Calculated properties

crystal	space group	theory	result
GaAl4Sb5	R3m	r²SCAN+rVV10	density 4.50 g/cm³; energy above competing phases 1 meV/atom; cohesive energy 3.43 eV/atom
Pt3Bi2Sb	Cmcm	r²SCAN+rVV10	density 14.11 g/cm³; energy above competing phases -1 meV/atom; cohesive energy 4.66 eV/atom; states at Fermi level 0.44 per eV per atom
rhombohedral N26Sc21Zr6	R-3m	r²SCAN	density 4.95 g/cm³; energy above competing phases 8 meV/atom; cohesive energy 6.71 eV/atom; states at Fermi level 0.16 per eV per atom
Mg4In3H2	I4/mmm	GGA-PBEsol	density 4.59 g/cm³; energy above competing phases 22 meV/atom; states at Fermi level 0.29 per eV per atom